formula & space group & system & theory & remark & computed band gap [eV] \\
\hline
cubic Mg$_3$CTe & No. 221 & +1.6% biaxial strain in the (001) plane & GW (G0W0 from PBE) & - & 1.08 \\
trigonal ZrTiCrN$_3$ & No. 156 & - & PBE & not the ground state & 0.00 \\
orthorhombic TaSiCSn & No. 25 & -1.6% biaxial strain in the (001) plane & PBE & - & 0.00 \\
rhombohedral K$_2$ClBr & No. 166 & +1.6% biaxial strain in the (0001) plane & HSE06@PBE & - & 5.58 \\
tetragonal Ca$_4$CBr$_4$ & No. 139 & on the lattice of Ca4CCl4 & PBE & - & 0.65 \\
tetragonal MoNbN$_2$ & No. 123 & - & BLYP & - & 0.00 \\
LiPSe2 & Cc & - & HSE06@PBE & - & 1.47 \\
orthorhombic Nb$_4$AsP$_3$ & No. 25 & -1.5% uniaxial strain along [010] & PBEsol & - & 0.00 \\
ScGaO3 & R3c & on the lattice of ScAlO3 & PBE & - & 4.52 \\
GdNi5 & P6/mmm & - & PBE+U & - & 0.00 \\
monoclinic CdZn$_3$SO$_3$ & No. 6 & - & HSE06@PBE & - & 1.48 \\
monoclinic MnFe$_3$Ni$_4$ & No. 10 & -1.5% biaxial strain in the (001) plane & AM05 & - & 0.00 \\